Calculated properties

At the optB88-vdW//rev-vdW-DF2 level, Me-amd* + CH3OH* → HMe-amd* + CH3O* on the Ni(111) surface (HMe-amd: N,N'-dimethylacetamidine, Me-amd: N,N'-dimethylacetamidinate) (remark: not checked against measurements) shows a reaction energy (each species adsorbed separately) of -0.27 eV.

According to DFT (LDA), rutile-type TiO2 with 2 substitutional Al on the Ti sublattice and 1 vacancy on the O sublattice per 8-formula-unit cell (lowest-energy ordering sampled, (110) thin film, 50% of the misfit with SnO2 accommodated elastically, Cm structure, undistorted rutile axes labeled so that a ≤ b) (remark: not checked against measurements; functionals disagree on whether it's polar; undoped rutile TiO2 comes out much too soft; includes local shifts around the defects) has a mean polar displacement of Ti along a of 0.007 Å, a mean polar displacement of Ti along b of 0.007 Å and a mean polar displacement of Ti along c of 0.158 Å.

At the rev-vdW-DF2 level, the reaction CoCp(CO)2* → Co(cyclo[CCHCHCHCH])(CO)2* + H* on Si-terminated CoSi2(111) precovered with 16.1 Si per nm² (surface cell area 1.49 nm²) (remark: the barrier may be too high, as the path starts above the reactants' lowest state; the barrier may be too low, as DFT didn't follow the whole path) shows a C-H distance in the transition state (breaking bond) of 1.60 Å, a magnitude of the transition state's imaginary frequency (rigid slab) of 656 cm-1, a net Bader charge on the adsorbate in the transition state of -0.87 e and a zero-point correction to the forward barrier of -0.19 eV.

At the r2SCAN+rVV10 level, adsorbed methanol (MeOH) on the bare (110) facet of RuAl (coverage 1.00 × 10¹⁴ cm⁻², molecular state) shows a shortest bond from adsorbate O to surface Ru of 2.26 Å, a largest change in C-O bond length on adsorption of 0.017 Å, a largest change in C-H bond length on adsorption of -0.006 Å and a largest change in O-H bond length on adsorption of 0.005 Å.

At the optB88-vdW//rev-vdW-DF2 level, CH3NCO* dissociation into CH3N* and CO* on Ru(10-11) (remark: not checked against measurements) shows a reaction energy (each species adsorbed separately) of -1.19 eV.

At the ωB97X-D3(BJ) level, gaseous ReI2⁺ (quintet, cation of: rhenium diiodide) shows a Hirshfeld charge on the Re atom of 0.58 e, a Hirshfeld charge on each I atom of 0.21 e, a Hirshfeld spin population on the Re atom of 3.52 and a Hirshfeld spin population on each I atom of 0.24.

At the DFT-r2SCAN level, an H atom (of a hydroxyl; nearest O at 0.989 and 1.73 Å; its O has Ga at 1.87 Å (which has 4 O), Zn at 2.00 Å (4 O)) at interstitial H (charge +1; as a hydroxyl; nearest metals Ga at 2.3 Å, Zn at 2.4 Å, Zn at 2.5 Å, Ga at 2.6 Å and Zn at 3.2 Å) in non-crystalline InGaZnO4 formed by cooling at 3 kelvin per picosecond (remark: such values missed their lab check, which had only other elements; a learned potential made the glass) shows a quadrupole coupling C_Q of ²H of 0.219 MHz and a field-gradient asymmetry η of 0.09.

According to ωB97X-D3(BJ), gaseous InHF (name: fluorohydridoindium) has a harmonic wavenumber (mode 1 of 3 in ascending order) of 417 cm-1, a harmonic wavenumber (mode 2 of 3 in ascending order) of 561 cm-1 and a harmonic wavenumber (mode 3 of 3 in ascending order) of 1596 cm-1.

According to DFT-PBEsol, the band of the C-C stretch of CH3 bonded to C (mixed with the rock of CH3 bonded to C; one mode per cell) at the reacting site after the step N-H* + Hf(NEtMe)4 → N-Hf(NEtMe)3* + HNEtMe on AlN(10-10), with one NH2 on each top Al and one H on each top N (0.9 nm² cell) (remark: not checked against measurements; the product may have lower forms; rough, from few k-points) has an infrared intensity (per cell, summed over both in-plane directions) of 2.7 km/mol.

At the CCSD(T)//ωB97X-D3(BJ) level, dissociative electron capture by gaseous CHFClBr to give CHFCl⁻ and atomic bromine (remark: not checked against measurements) shows a thermochemical threshold energy at 0 K of 1.58 eV.

At the r2SCAN on r2SCAN+rVV10 geometries level, reacted InMe3 (split into CH3In (on Si) and 2 × CH3 (on Si)) on Si(100)-p(2×2) (clean, buckled dimers) (adsorbate coverage of 0.85 per nm²) (remark: other products may be lower) shows a shift of the vacuum level by the adsorbate (relative to the adsorbate-free surface) of -0.82 eV.

According to scalar-relativistic ωB97M-V, the O–Se pair (neutral atoms, isolated) (vs. E_cm, classical scattering on the repulsive part of V(r), lowest state found) (remark: not checked against measurements) has a momentum-transfer cross section (at 100 eV) of 2.50 Å², a momentum-transfer cross section (at 300 eV) of 1.50 Å², a momentum-transfer cross section (at 1000 eV) of 0.701 Å² and a momentum-transfer cross section (at 3000 eV) of 0.313 Å².

At the transition-state theory on optB88-vdW//r2SCAN+rVV10 level, the reaction PH2(tBu) → PH(tBu)* + H* (PH2(tBu) = (tert-butyl)phosphine) on amorphous HfO2 with 6.7 OH per nm² (1.19 nm² cell, gas at 10 Pa) (remark: r2SCAN+rVV10 missed its lab check on sticking probabilities; from a constrained structure, not a true saddle; one patch of a glass that a learned potential made; other bonds change too; the product can fall back, so it assumes a further step that takes 1 s; with estimated vibrations) shows a log10 of the net rate per site in s⁻¹, ignoring competing reactions (150 °C) of -23.7, a log10 of the net rate per site in s⁻¹, ignoring competing reactions (250 °C) of -21.7, a log10 of the net rate per site in s⁻¹, ignoring competing reactions (350 °C) of -20.5 and a log10 of the net rate per site in s⁻¹, ignoring competing reactions (450 °C) of -19.5.

At the RPBE + Boltzmann transport level, SrPd5 (P6/mmm) (remark: the same calculation in r2SCAN missed its lab check) shows a phonon-limited resistivity at 373 K (along a) of 30.5 μΩ cm, a phonon-limited resistivity at 373 K (along c) of 23.6 μΩ cm and a phonon-limited resistivity at 373 K (averaged over directions) of 27.8 μΩ cm.

At the transition-state theory on RPBE//r2SCAN+rVV10 level, the reaction H* + H* → H2(g) (recombinative desorption) at the two atoms of one dimer (Si-H and Si-H) on H-covered Si(001)-(2×1) whose reaction site has one Ga atom directly underneath (2.36 nm² surface cell) (remark: r2SCAN+rVV10 missed its lab check on barriers) shows a log10 of the rate constant of crossing the barrier in s⁻¹ (400 °C) of -1.8, a log10 of the rate constant of crossing the barrier in s⁻¹ (600 °C) of 1.6, a log10 of the rate constant of crossing the barrier in s⁻¹ (800 °C) of 3.8 and a log10 of the rate constant of crossing the barrier in s⁻¹ (1000 °C) of 5.3.

According to optB88-vdW//rev-vdW-DF2, the reaction CH2C* → CH2* + C* on Pt(111) (remark: not checked against measurements) has a reaction energy (each species adsorbed separately) of 0.67 eV.